Crystal; System; Functional; Remark; Log10 of the net rate per site in s⁻¹, ignoring competing reactions (250 °C); Log10 of the net rate per site in s⁻¹, ignoring competing reactions (400 °C); Log10 of the net rate per site in s⁻¹, ignoring competing reactions (550 °C)
pristine TiN(100); "reaction SiH2I2 → SiH2I* + I* at a full inhibitor layer of butanethiol (bound by BuSH → C4H9S* + ½ H2; 5.6 per nm²), less one molecule per cell,, 1.78 nm² cell, gas at 10 Pa"; transition-state theory on optB88-vdW//r²SCAN+rVV10; "not checked against measurements; from a constrained structure, not a true saddle; the product can fall back, so it assumes a further step that takes 1 s; the reference layer relaxed to a lower form; the top may be a constrained point on the way into the layer; with estimated vibrations"; -8.0; -9.1; -9.8